{"compound": "Co3 Ga2(110) surface", "space_group": "P4/mmm", "system": "7.9 Å thick film", "method": "GGA-PBEsol", "work function [eV]": 4.91}
{"compound": "Au1 Ca2 Pd1", "system": "(110) slab, ≈10 Å thick, Ca → Sc substitution at the outermost Ca sites", "method": "MS-B86bl", "density of states within about 0.2 eV of the Fermi level [states/eV per atom]": 0.770}